{"formula": "ordered Al0.75In0.25N", "sg": "P-43m", "case": "at 3 GPa", "xc": "PET-MAD-S 1.6 (machine-learned potential)", "wavenumber of the lowest-lying optical phonon at the Brillouin zone centre (negative if imaginary) [cm^-1]": 207.1}
{"formula": "ZnSnO2", "sg": "I4mm", "xc": "SevenNet-0+D3(BJ) (machine-learned potential)", "wavenumber of the lowest-lying optical phonon at the Brillouin zone centre (negative if imaginary) [cm^-1]": 124.7}
{"formula": "Cd2BeSeTe2", "sg": "P3m1", "xc": "PBE", "wavenumber of the lowest-lying optical phonon at the Brillouin zone centre (negative if imaginary) [cm^-1]": 28.13}
{"formula": "MgTiO3", "sg": "C2/m", "case": "(001) plane strained biaxially by +4.5%, remaining dimensions unchanged", "xc": "PBEsol", "wavenumber of the lowest-lying optical phonon at the Brillouin zone centre (negative if imaginary) [cm^-1]": -110.4}
{"formula": "CSi9", "sg": "R3m", "xc": "PET-OMat-S (machine-learned potential)", "wavenumber of the lowest-lying optical phonon at the Brillouin zone centre (negative if imaginary) [cm^-1]": 85.23}
{"formula": "LuCu2Tl", "sg": "Fm-3m", "xc": "PBEsol", "wavenumber of the lowest-lying optical phonon at the Brillouin zone centre (negative if imaginary) [cm^-1]": 110.1}
{"formula": "ferroelectric NaNO2", "case": "ε_[010] = +1%, uniaxial", "xc": "PBE", "wavenumber of the lowest-lying optical phonon at the Brillouin zone centre (negative if imaginary) [cm^-1]": 122.4, "average electronic part of the relative permittivity": 2.201, "zero-frequency electronic refractive index (directional average)": 1.484, "experimental value": "unstrained NaNO2 (Imm2): refractive index 1.3531 (single crystal, at 435.8 nm, least principal value)"}
{"formula": "ZnSnN2", "sg": "R3m", "xc": "rev-vdW-DF2", "wavenumber of the lowest-lying optical phonon at the Brillouin zone centre (negative if imaginary) [cm^-1]": 86.79}
{"formula": "PbHgSeTe", "sg": "Pmm2", "xc": "PET-OMat-S (machine-learned potential)", "wavenumber of the lowest-lying optical phonon at the Brillouin zone centre (negative if imaginary) [cm^-1]": 20.86}
{"formula": "CaCd2As2", "sg": "P-3m1", "case": "+3% equibiaxial strain in (0001)", "xc": "MACE-MPA-0 (machine-learned potential)", "wavenumber of the lowest-lying optical phonon at the Brillouin zone centre (negative if imaginary) [cm^-1]": 57.57}
{"formula": "MoWS2Te2", "sg": "P-6m2", "case": "+0.75% equibiaxial strain in (0001)", "xc": "PBE+D3(BJ)", "wavenumber of the lowest-lying optical phonon at the Brillouin zone centre (negative if imaginary) [cm^-1]": 29.70}
{"formula": "alpha-cristobalite SiO2", "sg": "P41212", "case": "-1% uniaxial strain along [001]", "xc": "Vashishta (force field)", "wavenumber of the lowest-lying optical phonon at the Brillouin zone centre (negative if imaginary) [cm^-1]": 53.30}
{"formula": "TaMo2", "sg": "I4/mmm", "xc": "EAM (force field)", "wavenumber of the lowest-lying optical phonon at the Brillouin zone centre (negative if imaginary) [cm^-1]": 152.9}
{"formula": "Sc2VS4Cl2", "sg": "I4/mmm", "xc": "PET-OMat-S (machine-learned potential)", "wavenumber of the lowest-lying optical phonon at the Brillouin zone centre (negative if imaginary) [cm^-1]": -87.38}
{"formula": "Sn2GeSiO8", "sg": "Pm", "xc": "SevenNet-l3i5 (machine-learned potential)", "wavenumber of the lowest-lying optical phonon at the Brillouin zone centre (negative if imaginary) [cm^-1]": 120.6}
{"formula": "Li3Ag", "sg": "Fm-3m", "case": "+0.8% equibiaxial strain in (001)", "xc": "r2SCAN", "wavenumber of the lowest-lying optical phonon at the Brillouin zone centre (negative if imaginary) [cm^-1]": 172.0}